Calculated properties

Compound, Symmetry, Case, Functional, Remark, Result
InGaZnO4, P2/m, "Rh on Ga's site, with its cations ordered, in its lowest form at each charge", DFT-r2SCAN, the supercell may bias an open shell's anisotropy; not checked against measurements, "rate of change of the formation energy with equibiaxial tensile strain in (001), charge +1, Fermi level at the top of the valence band -7 meV/%; first derivative of the defect formation energy with respect to tensile strain, [100] uniaxial stress, q = +1, Fermi level pinned at the top of the valence band 24 meV/%"
monoclinic zirconium dioxide, -, "complex of Si replacing Zr and F replacing O, ground-state configuration in each charge state", DFT-HSE06, not checked against measurements, "hydrostatic strain-induced shift in formation energy for charge state q = +1 at ΔV/V = -1.5%, with EF at the valence band maximum -56 meV; hydrostatic strain-induced shift in formation energy for charge state q = +1 at ΔV/V = +1.5%, with EF at the valence band maximum 34 meV; strain-induced shift in formation energy under -2% in-plane biaxial strain on (001), q = +1, EF = E_VBM -544 meV; strain-induced shift in formation energy under +2% in-plane biaxial strain on (001), q = +1, EF = E_VBM 271 meV; strain-induced shift in formation energy for charge state q = +1 with EF at the valence band maximum, uniaxial stress along [100], ε = -1% -64 meV; strain-induced shift in formation energy for charge state q = +1 with EF at the valence band maximum, uniaxial stress along [100], ε = +1% 64 meV"
polar orthorhombic (Pca21) HfO2 with Ca on 3.12% of the cation sites and compensating vacancies on 1.56% of the O sites, -, "clamped to the polar phase's (111) plane at +3% biaxial strain, in its own lowest orientation, one quasi-random Hf31CaO63 cell", r2SCAN+rVV10, -, "Q_Bader(Ca), mean 1.58 e; Q_Bader(Hf), mean 2.73 e; Q_Bader(O), mean -1.37 e"
SiH2Cl2 on 4H-SiC(0001) terminated by one H atom per surface Si atom, -, "molecular adsorption, coverage 1.02 nm⁻²", r2SCAN+rVV10, -, distortion energy of the surface on adsorption 0.00 eV; adsorbate preparation energy 0.00 eV; ΔE_int of the deformed adsorbate and slab -0.24 eV; nonlocal correlation contribution to the adsorption energy (dispersion) -0.19 eV; adsorption ΔZPE 0.01 eV; maximum adsorbate vibrational wavenumber (harmonic approximation) 2276 cm⁻¹
a shorted capacitor of tetragonal (P4mm) BaTiO3 (001) between SrO-ended SrRuO3(001) electrodes, -, "13 cation planes thick, ending in TiO2, cubic perovskite SrRuO3 strained to fit the film, abrupt single-domain model", r2SCAN+rVV10, the same calculation in HSE06 missed its lab check, conduction-band offset from the electrode Fermi level (P away from the interface) 1.02 eV; Φn (P pointing toward the interface) 0.48 eV; hole injection barrier at the electrode from which the polarization points away 1.17 eV; φBp at the interface where P points from the film into the electrode 1.72 eV
gaseous GaCl2(OSiH3), -, name: dichloro(siloxo)gallium, ωB97X-D3(BJ), -, distance between the central Ga atom and a coordinating Cl atom 2.114 Å; Ga–O separation 1.755 Å; bond angle ∠(Cl–Ga–Cl) 121 °; narrowest Cl–Ga–O angle 119 °; maximum Cl–Ga–O valence angle 120 °
clean CoSi2(111) with the surface stacking sequence Si/Co/Si, -, "N atom (in C2H6N; bonded to 2 C, and to Si of the surface) of reacted Ta(NMe2)5 (split into C8H24N4Ta (on Co and Si) and C2H6N (on Si)), coverage 0.91 × 10¹⁴ cm⁻²", r2SCAN ΔSCF on r2SCAN+rVV10 geometries, "its lab check passed, but had no case like this; other products may be lower", N 1s XPS peak position on a Fermi-referenced binding-energy scale calibrated with one measured line 398.01 eV
amorphous indium-zinc oxide (1:2 In:Zn), -, "O atom (bonded to 4 Zn; 2.90 Å from the defect) at an O vacancy (charge 0; the missing O was bonded to 1 In and 3 Zn; nearest metals In at 1.9 Å, Zn at 2.0 Å, Zn at 2.5 Å, Zn at 2.6 Å and Zn at 3.3 Å)", DFT-r2SCAN, "such values missed their lab check; a learned potential made the glass; the structure isn't a minimum in HSE06; includes a lasting rearrangement of the glass; the sign means little, as η is near 1", ¹⁷O quadrupolar coupling constant C_Q 2.07 MHz; EFG tensor asymmetry 0.92
polar orthorhombic (Pca21) Hf0.5Zr0.5O2 with Sm on 6.25% of the cation sites and compensating vacancies on 1.56% of the O sites, -, "stress-free, one quasi-random Hf15Zr15Sm2O63 cell, lowest unconstrained path found for polarization reversal in 32 formula units", HSE06 on r2SCAN+rVV10 geometries, 4f levels left out, computed band gap Eg (at the transition state) 5.28 eV
HfF4(100) with one added HfF4 unit, -, "reaction Hf* + 4 F* + 3 HBr(g) → HfFBr3(g) + 3 HF(g) at the added Hf atom (originally bonded to 6 F), in-plane supercell area: 1.52 nm2", rev-vdW-DF2//r2SCAN+rVV10, r2SCAN+rVV10 missed its lab check on which materials etch, ΔE_overall per atom removed 2.05 eV
"α-cristobalite SiO2(101) with mixed OSiMe3/OH termination (2.4 and 2.4 nm⁻², respectively)", -, "etch step (*O)Si(CH3)3 + SF4(g) → (*O)SiF(CH3)2 + CH3(SF3)(g) (SF4 replacing CH3), in-plane supercell area: 1.63 nm2", HSE06-D3(BJ)//r2SCAN+rVV10, r2SCAN+rVV10 missed its lab check on barriers; a lower path may exist, "activation energy Ea, referenced to the adsorbed state 2.28 eV; transition state energy with respect to the separated reactants 2.02 eV; reverse activation barrier relative to the adsorbed products 4.50 eV; overall energy barrier, desorption included (largest energy rise from any state to any later state) 2.28 eV"
H interstitial near the interface of pseudomorphic Al0.5Ga0.5N with GaN(0001), -, "5.3 Å into GaN, measured from its Ga-face (0001) junction with Al0.5Ga0.5N (interface 1), N coordination 1 at defect charge +1, Ga coordination 3 at defect charge -1", HISS, one site in one model; the same calculation in HSE06 missed its lab check, "ε(+1/-1) − E_VBM, GaN 3.39 eV"
AlIr, Pm-3m, O bound to the Al vacancy, PBEsol on rescaled r2SCAN geometries, "not checked against measurements; the real crystal is probably full of vacancies, unlike this ideal one", log10 of the vacancy concentration per host atom required to trap 50% of the O at 100 °C -11.5; log10 of the vacancy concentration per host atom required to trap 50% of the O at 400 °C -6.9; log10 of the vacancy concentration per host atom required to trap 50% of the O at 800 °C -4.7
a Si dangling bond (backed by three C) near the interface of SiO2 on 4H-SiC(11-20), -, 0.8 Å into the 4H-SiC from interface 2, DFT-HSE06, one site in one model; shallow levels aren't counted, stable charge state at the VBM of 4H-SiC 1 e; most stable charge state when EF lies at the CBM of 4H-SiC -1 e
the gas-phase ion-pair formation e⁻ + ZrBr → Zr⁺ + Br⁻ + e⁻, -, -, CCSD(T)//ωB97X-D3(BJ), not checked against measurements; a ground state's spin is unsure; an atom's spin-orbit lowering may be too small, thermodynamic threshold (T = 0 K) 7.19 eV
a-HfO2 (6.7 OH/nm²), -, "reaction O-[C6H11]* + Ru(EtCp)2 → O-Ru(EtCp)* + [C6H11]EtCp (Ru(EtCp)2 = bis(ethylcyclopentadienyl)ruthenium) at a full inhibitor layer of 3-hexyne (bound by hexyne + H* → C6H11*; 2.5 per nm²), 1.19 nm² periodic slab model", ωB97M-V//r2SCAN+rVV10, not checked against measurements; an unconfirmed saddle; one patch of a glass that a learned potential made, ETS relative to the separated reactants 3.08 eV; activation energy Ea referenced to the adsorbed state 3.98 eV